Calculated properties

* a-InGaZnO4 at a low density of 4.75 g/cm³, O atom (bonded to 1 In, 1 Ga and 2 Zn at 1.86 to 2.34 Å), no defects, quench #8: HSE06 on r2SCAN geometries (remark: such values missed their lab check; a learned potential made the glass) ¹⁷O quadrupole coupling constant (C_Q) 2.82 MHz